compound, case, functional, shortest bond from adsorbate H to surface Ni [Å], shortest bond from adsorbate H to surface Si [Å]
atomic H adsorbed on Ni-terminated δ-Ni2Si(100) (axes b < a < c) precovered with 11.5 H per nm², cell cross-section 1.05 nm^2, rev-vdW-DF2, 1.57, 1.71